Calculations on the zirconium aluminum nitride Zr₃AlN (Cmcm) (uniaxial strain ∥ [010]: +3%) with HSE06 yield a calculated E_gap of 0.00 eV.

With DD-RSH-CAM, we obtain for the cadmium beryllium mercury sulfide CdBe₂HgS₄ (I4̄2m) a calculated E_gap of 2.96 eV.

With PBEsol+SOC, we obtain for the Ru-Ir-Co-Ni compound Ru₂IrCo₃Ni₂ (Pmmm) ((001) plane strained biaxially by -1.5%) a calculated E_gap of 0.00 eV.

With LDA, we obtain for the cobalt palladium silicide CoPdSi (P4/nmm) a calculated E_gap of 0.00 eV.

Calculations on Zn3SnSe4 (I-42m) with PBE0-1/3 yield a calculated E_gap of 2.31 eV.

In the lab, unstrained LaCoO3 (R-3c) shows a band gap of 0.3 eV. Calculations on rhombohedral perovskite LaCoO₃ ((0001) plane strained biaxially by +0.5%) with PBEsol yield a calculated E_gap of 0.00 eV.

Calculations on the Ca-Pt-Pd compound CaPtPd₂ (P4/mmm) with LDA yield a calculated E_gap of 0.00 eV.

Calculations on C15 HfW2 (Fd-3m) (on the lattice of TaW2) with PBEsol yield a calculated E_gap of 0.00 eV.

Calculations on the Sm-Co-Ga compound SmCoGa (P4/nmm) with PBEsol+SOC yield a calculated E_gap of 0.00 eV.

Calculations on the cadmium copper oxide CdCuO₂ (I4̄2d) with HSE06 yield a calculated E_gap of 0.00 eV.

With HSE06, we obtain for the W-Pd compound WPd₇ (I4/mmm) a calculated E_gap of 0.00 eV.

With DD-PBE0, we obtain for SOBr2 (P21/c) (at 1 GPa) a calculated E_gap of 3.85 eV.

Calculations on the iron gallium silicide Fe₅GaSi₂ (I4/mmm) with PBEsol+DMFT yield a calculated E_gap of 0.00 eV.

Calculations on the strontium copper bromide SrCuBr₄ (I4/mcm) with PBEsol+DMFT yield a calculated E_gap of 0.00 eV.

With vdW-DF3-opt1, we obtain for the Cu-Cd-Pb-Bi compound Cu₄Cd₃PbBi₄ (P4̄3m) a calculated E_gap of 0.00 eV.

Calculations on the cesium rubidium mercury antimonide Cs₂Rb₂HgSb₂ (R3̄m) ((0001) plane strained biaxially by -1%) with HSE06 yield a calculated E_gap of 1.27 eV.

With r2SCAN+SOC, we obtain for the calcium vanadium oxide Ca₂VO₄ (I4/mmm) a calculated E_gap of 0.00 eV.

With HSE06+D3, we obtain for CIN (R3m) a calculated E_gap of 5.78 eV.

Calculations on MnSn2 (I4/mcm) with HSE06 yield a calculated E_gap of 0.00 eV.

Calculations on the Mo-Rh-Pt-Ni compound Mo₄RhPt₂Ni (Amm2) with r2SCAN yield a calculated E_gap of 0.00 eV.

Calculations on C₂H₅N₃O₃ (Cc) with DD-PBE0 yield a calculated E_gap of 6.53 eV.

Calculations on SnWO5 (C2) (+3% uniaxial strain along [010]) with M06-2X yield a calculated E_gap of 7.05 eV.

Calculations on the V-Au compound VAu₄ (C2/m) (sheared by +2.4% between the [010] and [100] axes) with HSE06 yield a calculated E_gap of 0.00 eV.

Calculations on the calcium nickel silicide CaNiSi₂ (P6₃/mmc) (+2% strain along [0001], no Poisson relaxation) with LDA yield a calculated E_gap of 0.00 eV.

As measured, unstrained Y2O3 (Ia-3) has a band gap of 5.6 eV (approximate value). Calculations on monoclinic Y2O3 (C2/m) (+4.5% biaxial strain in the (010) plane) with GW (G₀W₀@HSE06) yield a calculated E_gap of 5.93 eV.

With LDA, we obtain for the cadmium magnesium sulfide Cd₃MgS₄ (R3̄m) a calculated E_gap of 0.42 eV.

Calculations on Al₂SSe₂ (I4₁md) with HSE06 yield a calculated E_gap of 3.61 eV.

Calculations on Ti2Co5NiAl4 (I4/mmm) (+0.5% uniaxial strain along [001]) with HISS yield a calculated E_gap of 0.00 eV.

When Sc2O3 (Ia-3) is measured, the band gap is 6.0 eV (approximate). Calculations on the scandium oxide Sc₂O₃ (C2/m) with HSE06 yield a calculated E_gap of 5.50 eV.

Calculations on C₈H₁₈N₂O₄ (C2/m) with HSE12 yield a calculated E_gap of 7.34 eV.

Calculations on the magnesium indium tin nitride MgIn₂SnN₄ (I4̄2m) (lattice parameters set to MgIn₂GeN₄ values) with TASK yield a calculated E_gap of 1.49 eV.

Calculations on W2S2SeTe (P3m1) (-3% biaxial strain in the (0001) plane) with PBE0@PBE yield a calculated E_gap of 1.91 eV.